Simulation summary

compound	system	method	remark	result
Zr diffusion along the Σ11 (113)[1-10] symmetric tilt grain boundary in fcc Rh	-	RPBE	the same calculation in r2SCAN missed its lab check	Q along [1-10] (formation + migration) 2.25 eV; Q along [33-2] (formation + migration) 2.94 eV; minimum activation energy over directions, referenced to bulk diffusion -0.98 eV; Qgb − Qv + E_seg (minimum over directions, E_seg < 0 for segregation) -1.24 eV
W diffusion along the (11-21)[1-100] symmetric tilt grain boundary in hcp Ru	-	PBEsol	the same calculation in r2SCAN missed its lab check	Q along [1-100] (formation + migration) 3.50 eV; Q along [11-2-6] (formation + migration) 3.50 eV; minimum activation energy over directions, referenced to bulk diffusion -2.05 eV; Qgb − Qv + E_seg (minimum over directions, E_seg < 0 for segregation) -2.23 eV
Si diffusion along the coincidence interface of Cu(111) with Si-terminated 3C-SiC(111)	13:9 coincidence cell, rotation angle 13.9°, SiC strained by -1.4% and -1.4%	r2SCAN	this method missed its lab check; an idealized interface	Q along [-101] (formation + migration) 1.99 eV; Q along [1-21] (formation + migration) 1.99 eV
chlorine diffusion along the Σ=13 (510)[001] symmetric tilt boundary of body-centred cubic Mo	-	r2SCAN	this method missed its lab check; may depend on the cell's width	Q along [1-50] (formation + migration) 3.33 eV; minimum activation energy over directions, referenced to bulk diffusion -1.75 eV; Qgb − Qv + E_seg (minimum over directions, E_seg < 0 for segregation) -4.32 eV